DFT results

r²SCAN+D4 gives Ga7P5Sb2 (space group R3m) (on the lattice of In7P5Sb2) a calculated band gap of 0.00 eV.